Calculated properties

crystal	space group	case	experiment	method	remark	theoretical band gap Eg [eV]
LaYTa2O8	P2	+3.6% shear strain between [010] and [001]	-	hybrid DFT (HSE06)	-	5.61
SnV2O6	C2/c	cell parameters taken from SnNb2O6	-	DFT (r2SCAN)	-	1.06
Ba3IrO6	C2/m	under biaxial strain of -1.2% in the (010) plane	-	DFT (r2SCAN)	-	0.52
InYO2	Pmmm	-	-	hybrid DFT (HSE06)	-	0.00
HgMg2S3	P3m1	cell parameters taken from PbMg2S3	-	hybrid DFT (HSE06)	-	1.63
CoAsS	P2_13	-	CoAsS (cobaltite, Pca21): band gap 0.5 eV	GW (G₀W₀@PBE)	-	1.38
Na2HCl	P4/mmm	-	-	r2SCANh	-	4.61
Mg2La3Sn	Cmmm	+2.4% [010] uniaxial strain, lateral dimensions fixed	-	hybrid DFT (HSE06)	-	0.00
Ti6Co4Si3Ge3	Amm2	cell parameters taken from Hf6Co4Si3Ge3	-	BEEF-vdW	-	0.00
HfSe3	P21/m	-2% biaxial strain in the (001) plane	unstrained HfSe3 (ZrSe3 type, P21/m): optical gap 1.02 eV (diffuse reflectance spectroscopy)	rev-vdW-DF2	-	0.00
FeSbO4	I4_1md	under biaxial strain of +1.2% in the (001) plane	-	hybrid DFT (HSE06)	-	2.86
TiSe3	Cmcm	-	-	HSE06+D3(BJ)	doubtful	0.39
C4H6N4O3S2	P-1	under biaxial strain of -1.5% in the (100) plane	-	HSE06+D3(BJ)	-	4.43
Ni5Ag3	Cmmm	on the lattice of Ni5Cu3	-	hybrid DFT (HSE06)	doubtful: it relaxed to a cell whose proportions differ from the given one's by over 8%	0.00
MnCo2Bi3S6	C2/m	-	-	hybrid DFT (HSE06)	-	0.00
MgCdS2	P3m1	-	-	evGW0@r2SCAN	-	3.64